{"formula": "GaInPSb", "sg": "C2/m, No. 12", "xc": "DFT (PBEsol)", "density [g cm⁻³]": 6.564, "nearest-neighbor distance averaged over all atoms [Å]": 2.769, "a-axis length [Å]": 5.849, "b lattice parameter [Å]": 5.539, "c lattice constant [Å]": 5.863, "β (conventional cell) [deg]": 116.1}
{"formula": "CuI", "sg": "P4/nmm, No. 129", "case": "uniaxial [110] strain of +2%, laterally clamped", "xc": "r²SCAN+rVV10", "strain energy [meV/atom]": 0.669, "uniaxial tensile stress (negative in compression) [GPa]": 0.562}
{"formula": "HfN5Nb2Zr2", "sg": "I4mm, No. 107", "case": "5 GPa", "xc": "BLYP", "calculated energy gap [eV]": 0.00}
{"formula": "BaBr2", "sg": "Pnma, No. 62", "case": "using the BaI2 cell parameters", "xc": "HSE06@PBE", "calculated direct band gap [eV]": 5.072}